Simulation summary

gas-phase reaction Sn(tBu)(NMe2)3 → SnH(NMe2)3 + Me2C=CH2 | ωB97M(2)//PBE0-D3(BJ) (remark: not checked against measurements) | one-step enthalpy of the transition state relative to the reactants at 298 K 308.8 kJ mol⁻¹
gas-phase reaction Ru(iPr-amd)2(CO)2 + H2 → RuH(iPr-amd)(CO)2 + HiPr-amd, iPr-amd: N,N'-diisopropylacetamidinato | r²SCAN-D4//PBE0-D3(BJ) (remark: not checked against measurements; oxidative addition wasn't searched) | ΔH‡ (298 K), one step, relative to separated reactants 112.5 kJ mol⁻¹